Simulation summary

| Formula | System | Functional | Remark | Quadrupole coupling C_Q of ⁷¹Ga [MHz] |
|---|---|---|---|---|
| amorphous InGaZnO4 cooled from the melt at 3 K/ps | Ga atom (bonded to 4 O; 3.93 Å from the defect) at an O vacancy holding one H (charge -1; as H on metal; the missing O was bonded to 1 In and 2 Ga; nearest metals Ga at 1.6 Å, In at 1.6 Å, Ga at 2.2 Å, In at 3.1 Å and Ga at 3.6 Å) | LAK on r2SCAN geometries | such values missed their lab check; a learned potential made the glass; metals trap two of the electrons, and in HSE06 such forms are almost never as stable as charge +1 | 25.7 |
| amorphous oxide of In and Ga in the atomic ratio 1:2 | Ga atom (bonded to 4 O at 1.80 to 1.86 Å), quenched sample no. 2, free of defects | r2SCAN with semicore states | such values missed their lab check; a learned potential made the glass | 19.1 |